Calculated properties

Zr₁₂Nb₄C₁₅Cl in R3m, rhombohedral, no spin by DFT (r2SCAN) -> D_calc 6.75 g/cc, energy of cohesion 7.45 eV per atom, DOS at the Fermi level 0.125 per eV per atom
PbHf7(CN2)16 in C2 by r²SCANh -> bandgap calculated with spin–orbit coupling (SOC) 2.40 eV, D_calc 3.87 g/cc, energy relative to competing phases 89 meV atom⁻¹